Simulation summary

When MgNiSi [P4/nmm] is calculated with PET-OMat-S (machine-learned potential), the bulk modulus is 89 GPa.
We ran MACE-MPA-0 (machine-learned potential) on ZrPd4Zn5 [P4/mmm] (remark: doubtful: the cell is unstable against strain in DFT) and found that its bulk modulus is 113 GPa.
When Ba₅SrZrO₈ [Immm] is calculated with DFT (PBEsol), the bulk modulus is 83 GPa.
When TiNi5 [Cmmm] is calculated with SevenNet-l3i5 (machine-learned potential), the bulk modulus is 184 GPa.
When Fe₆Ni₈AlGa [Cmmm] is calculated with r2SCAN meta-GGA, the bulk modulus is 185 GPa.
We ran PET-OMat-S (machine-learned potential) on SrCo₃Rh₂P₂ [Cm] and found that its bulk modulus is 128 GPa.
When KHfO₃ [C2/m] is calculated with r2SCAN meta-GGA, the bulk modulus is 113 GPa.
When Co₆CuAg [Pmm2] is calculated with SevenNet-0 (machine-learned potential), the bulk modulus is 167 GPa.
We ran DFT (PBEsol) on In₃Al₂P₄As [Imm2] and found that its bulk modulus is 72 GPa.
When Sc₂NiAl [P4/mmm] is calculated with DFT (PBEsol), the bulk modulus is 95 GPa.
We ran rev-vdW-DF2 on Sb₂Se₂Te [C2/m] and found that its bulk modulus is 37 GPa.
When Au2Cu3 [Immm] is calculated with DFT (PBEsol), the bulk modulus is 164 GPa.
We ran HSE06 hybrid DFT on NaCl-type HgTe and found that its bulk modulus is 55 GPa. In experiments on HgTe (phase not stated), the bulk modulus is 47.6 GPa (4 K, adiabatic).
We ran PET-OMat-S (machine-learned potential) on InCuHfS₃ [P2₁/m] and found that its bulk modulus is 38 GPa.
We ran PET-OMat-S (machine-learned potential) on Li₂BaCd₂SiGe [C2/m] and found that its bulk modulus is 38 GPa.
When FeSeS [P2₁/c] is calculated with PET-OMat-S (machine-learned potential), the bulk modulus is 134 GPa.
We ran DFT (PBEsol) on Co₂Pd₃ [R3̄m] and found that its bulk modulus is 213 GPa.
We ran MACE-MPA-0 (machine-learned potential) on ScTaO₄ [P2₁] and found that its bulk modulus is 203 GPa.
When BaHfV₂O₈ [P3̄m1] is calculated with MACE-MPA-0 (machine-learned potential), the bulk modulus is 68 GPa.
When ScFeSi [P4/nmm] is calculated with r2SCAN meta-GGA, the bulk modulus is 125 GPa.
We ran DFT (PBEsol) on Ta₃WMo [C2/m] and found that its bulk modulus is 242 GPa.
When Ca₂Zn₃Al [P6₃/mmc] is calculated with PET-OMat-S (machine-learned potential), the bulk modulus is 47 GPa.
When Zr₃CoNi₂Al₃ [P6̄2m] is calculated with DFT (PBEsol), the bulk modulus is 150 GPa.
When DyTi₂In₃Ga [Fmm2] is calculated with PET-OMat-S (machine-learned potential), the bulk modulus is 77 GPa.
We ran DFT (PBEsol) on Zr₂AuAg [P4mm] and found that its bulk modulus is 134 GPa.
We ran DFT (PBEsol) on Lu₆Al₂N [Fm3̄m] and found that its bulk modulus is 74 GPa.
When Cu₄Zn₂TiGeS₈ [Pm] is calculated with PET-OMAD-S (machine-learned potential), the bulk modulus is 84 GPa.
When RuCo₅Al₆ [Cmmm] is calculated with DFT (PBEsol), the bulk modulus is 198 GPa.
When LaNiCu2 [P-1] is calculated with DFT (PBEsol), the bulk modulus is 98 GPa.
We ran PET-OMAD-S+D3(BJ) (machine-learned potential) on GaAlSe₃ [Cmc2₁] and found that its bulk modulus is 46 GPa.
We ran PET-MAD-S 1.6 (machine-learned potential) on CdZnSnPbAs₄ [I4̄] and found that its bulk modulus is 54 GPa.
When TiRh₄Al₅ [P4/mmm] is calculated with PET-OMAD-S (machine-learned potential), the bulk modulus is 164 GPa.